Computed values

- K₂TlGaSe₆ [Cm]: OFR2 enthalpy of formation -0.52 eV per atom
- RbTlPb₂Cl₆ [R3]: PET-MAD-S 1.6 (machine-learned potential) enthalpy of formation -1.54 eV per atom
- NbRuPdCu [Pmmm]: vdW-DF2 enthalpy of formation -0.19 eV per atom
- BaSr₃O₄ [Cmmm]: PBEsol+D3(BJ) enthalpy of formation -3.12 eV per atom